Calculated properties

amorphous Ga-Zn-O with Ga:Zn = 5:1, Ga atom (bonded to 6 O; 3.66 Å from the defect) at an O vacancy holding one H (charge -1; as H on metal; the missing O was bonded to 3 Ga; nearest metals Ga at 1.5 Å, Ga at 1.5 Å, Ga at 1.8 Å, Ga at 3.3 Å and Ga at 3.5 Å) by r2SCAN (remark: not checked against measurements; a learned potential made the glass; metals trap two of the electrons; without the cell's charged background, about 0.2 eV higher per unit of positive charge; with the core hole its sign may differ) -> initial-state Ga 1s core-level binding energy shift relative to the Ga average in the defect-free film -0.32 eV, initial-state Ga 1s core-level binding energy shift relative to the same atom in the defect-free structure -0.09 eV
amorphous In-Ga-O with In:Ga = 1:5, Ga atom (neighbours O at 1.82, 1.84, 1.85 and 1.87 Å; nearest metal In at 3.11 Å; 2.11 Å from the defect) at an O vacancy (charge +2; the missing O was bonded to 4 Ga; nearest metals Ga at 2.1 Å, Ga at 2.3 Å, Ga at 2.4 Å, Ga at 2.7 Å and Ga at 3.1 Å) by r2SCAN (remark: not checked against measurements; a learned potential made the glass; includes a lasting rearrangement of the glass; without the cell's charged background, about 0.2 eV higher per unit of positive charge; with the core hole its sign may differ) -> initial-state Ga 1s core-level binding energy shift relative to the Ga average in the defect-free film 0.56 eV, initial-state Ga 1s core-level binding energy shift relative to the same atom in the defect-free structure 0.65 eV
a-Ga$_{2}$O$_{3}$, Ga atom (with a share of the trapped electrons; neighbours O at 1.88, 1.91 and 1.94 Å; nearest metal Ga at 2.50 Å; 1.63 Å from the defect) at an O vacancy (charge 0; the missing O was bonded to 3 Ga; nearest metals Ga at 1.5 Å, Ga at 1.6 Å, Ga at 2.1 Å, Ga at 3.2 Å and Ga at 3.4 Å) by r2SCAN (remark: not checked against measurements; a learned potential made the glass; with the core hole its sign may differ) -> initial-state Ga 1s core-level binding energy shift relative to the Ga average in the defect-free film 0.03 eV, initial-state Ga 1s core-level binding energy shift relative to the same atom in the defect-free structure 0.18 eV
amorphous Ga-Zn oxide (Ga:Zn = 2:1), Ga atom (bonded to 4 O; 3.14 Å from the defect) at an O vacancy (charge 0; the missing O was bonded to 3 Ga; nearest metals Ga at 1.5 Å, Ga at 1.9 Å, Ga at 2.2 Å, Ga at 3.1 Å and Zn at 3.4 Å) by r2SCAN (remark: not checked against measurements; a learned potential made the glass; includes a lasting rearrangement of the glass; with the core hole its sign may differ) -> initial-state Ga 1s core-level binding energy shift relative to the Ga average in the defect-free film -0.19 eV, initial-state Ga 1s core-level binding energy shift relative to the same atom in the defect-free structure -0.28 eV
amorphous In-Ga-O with In:Ga = 1:2, Ga atom (bonded to 4 O; 2.50 Å from the defect) at interstitial H (charge -1; as a hydroxyl; nearest metals Ga at 2.4 Å, Ga at 2.4 Å, Ga at 2.5 Å, In at 2.6 Å and Ga at 3.1 Å) by r2SCAN (remark: not checked against measurements; a learned potential made the glass; metals trap two of the electrons, and in HSE06 such forms are almost never as stable as charge +1; includes a lasting rearrangement of the glass; without the cell's charged background, about 0.2 eV higher per unit of positive charge; with the core hole its sign may differ) -> initial-state Ga 1s core-level binding energy shift relative to the Ga average in the defect-free film 0.04 eV, initial-state Ga 1s core-level binding energy shift relative to the same atom in the defect-free structure 0.20 eV
amorphous Ga-Zn-O with Ga:Zn = 1:1, Ga atom (bonded to 4 O; 3.46 Å from the defect) at an O vacancy with one H 2.4 Å away (charge -1; as H on metal; the missing O was bonded to 1 Ga and 2 Zn; the metals nearest to the vacant site are Ga at 1.4 Å, Zn at 1.6 Å, Zn at 1.7 Å, Ga at 3.3 Å and Ga at 3.4 Å) by r2SCAN (remark: not checked against measurements; a learned potential made the glass; metals trap two of the electrons; without the cell's charged background, about 0.2 eV higher per unit of positive charge; with the core hole its sign may differ) -> initial-state Ga 1s core-level binding energy shift relative to the Ga average in the defect-free film -0.29 eV, initial-state Ga 1s core-level binding energy shift relative to the same atom in the defect-free structure -0.32 eV